Formula & System & Theory & Remark & s-like net spin within the atom's PAW radius [electrons] & Spin-up minus spin-down p occupancy of the atom's PAW sphere [electrons] & on-site d spin population (PAW sphere) [electrons] \\
\hline
am-InGaZnO$_4$ & Ga atom (neighbours O at 1.90, 1.91 and 2.01 Å; nearest metal Ga at 2.71 Å; 3.34 Å from the defect) with the most spin in its sphere at an O vacancy (charge +1; the missing O was bonded to 2 Ga and 1 Zn; nearest metals Ga at 1.1 Å, Zn at 2.1 Å, Ga at 2.8 Å, Ga at 3.0 Å and Ga at 3.2 Å) & r²SCAN & a learned potential made the glass; this form is never the stable one in HSE06 & 0.227 & 0.132 & -0.006 \\